## MoF6 adsorbed on the clean Rh(111) surface, molecularly adsorbed at 1.01 per nm²
rev-vdW-DF2 results
shortest adsorbate–surface Mo–Rh distance: 2.31 Å